RbScF4 (P21/m) by r²SCAN+rVV10 → formation enthalpy -3.92 eV per atom
W$_{2}$CrB$_{6}$ (#63) by r²SCAN → formation enthalpy -0.27 eV per atom
CsSnSb (#186) by optB86b-vdW → formation enthalpy -0.40 eV per atom
Hf$_{2}$TaPt$_{3}$Sn$_{3}$ (#119) by GGA-PBE → formation enthalpy -0.71 eV per atom
La2PtGe6 (Cmmm) by r²SCAN → formation enthalpy -0.56 eV per atom
potassium metavanadate (#57) by r²SCAN+rVV10 → formation enthalpy -2.57 eV per atom; vs experiment: formation enthalpy -1170 kJ/mol (orthorhombic)
V$_{2}$NiB$_{2}$H (#127) by r²SCAN → formation enthalpy -0.55 eV per atom
KCr$_{2}$O$_{4}$ (#59) by r²SCAN+rVV10 → formation enthalpy -2.30 eV per atom
KInSn$_{2}$ (#63) by r²SCAN → formation enthalpy -0.19 eV per atom
silane (#217) by GGA-PBE → formation enthalpy 0.00 eV per atom
LuY$_{2}$O$_{3}$Cl$_{3}$ (#129) by r²SCAN+D4 → formation enthalpy -3.45 eV per atom
LaCuO3 (R-3c) by GGA-PBE → formation enthalpy -1.98 eV per atom
SrIrGe$_{3}$ (#107) by r²SCAN → formation enthalpy -0.58 eV per atom
Ta$_{2}$Se (#129) by r²SCAN+rVV10 → formation enthalpy -0.54 eV per atom
CrF3 (Fd-3m) by r²SCAN → formation enthalpy -3.09 eV per atom; vs experiment: CrF3 (R-3c): formation enthalpy -266.1 kcal/mol
La$_{2}$Pt$_{2}$H (#38), spin-restricted by r²SCAN → formation enthalpy -1.04 eV per atom